1. polar orthorhombic (Pca2_1) HfO$_{2}$, La on 6.25% of cation sites, Y on 6.25% of cation sites, compensating O vacancies on 3.12% of O sites, stress-free, one quasi-random Hf28La2Y2O62 cell, single domain, axis 1 the long one and 3 along the polarization as counted from fluorite: r²SCAN+rVV10 (remark: not checked against measurements) e33 -0.99 C m⁻², e31 -0.29 C m⁻², e32 -1.08 C m⁻², e15 0.03 C m⁻², e24 0.80 C m⁻²
2. gas-phase reaction BMe2(NHiPr) → BMe2 + NHiPr: r²SCAN-D4//PBE0-D3(BJ) (remark: not checked against measurements) enthalpy of bond dissociation at 298 K 512.3 kJ mol⁻¹
3. Si4O5N2 on Si(001), Si dangling bond (backed by three Si, a centre of the Pb family) with added H near the interface, 0.9 Å into the Si from interface 1: HISS (remark: one site in one model; a lower structure may be missing; the same calculation in HSE06 missed its lab check) reaction energy ΔE for passivation with a reservoir of H$_{2}$ molecules (Fermi level in the middle of the silicon band gap, negative when exothermic) -0.97 eV
4. an N dangling bond (backed by three Ga) near the interface of HfO2 on GaN(0001), 1.2 Å into the GaN from interface 2, the N face, (000-1), of GaN against HfO2: hybrid DFT (HSE06) (remark: one site in one model) integrated spin density in charge state -1 0.00 Bohr magnetons, nearest-neighbor distance of the N atom, to Ga, charge state -1 1.903 Å, Q(N) from IAO analysis, charge state -1 -0.92 e
5. dissociative attachment of a free electron to SiOCl (gas phase, products SiO⁻ and Cl): CCSD(T)//ωB97X-D3(BJ) (remark: not checked against measurements) thermodynamic threshold energy at 0 K 1.68 eV
6. ZnO (space group P6_3mc) doped with 5.9×10²⁰ cm⁻³ of Zr replacing 1.39% of the Zn atoms, periodic array of neutral dopants, at the undoped r2SCAN lattice, no spin-orbit coupling: LAK on r²SCAN geometries (remark: the same calculation in HSE06 missed its lab check) ε$_{F}$ − ε$_{v}$ 2.624 eV, optical band gap widening 1.299 eV, electron Drude effective mass 0.473 m_e, unscreened plasma frequency 1.85 eV
7. bare amorphous Al2O3, ligand transfer O* + SO2Cl2 → O-SO2Cl* + Cl*, which hands Cl to a top Al atom (originally bonded to 3 O), 1.11 nm² cell: r²SCAN+rVV10 (remark: one patch of a glass that a learned potential made) Bader charge on the reacting O atom in the transition state -1.59 e, Bader charge on the reacting Al atom in the transition state 2.55 e, Bader charge on the reacting S atom in the transition state 2.93 e, Bader charge on the reacting Cl atom in the transition state -0.30 e
8. layered hexagonal AlN alloyed with Nd (16.7% of the cation sublattice), flat layers imposed, stress-free, one quasi-random Al40Nd8N48 cell: HSE06 on r²SCAN+rVV10 geometries (remark: not checked against measurements) total energy difference with respect to the wurtzite phase 291.9 meV per formula unit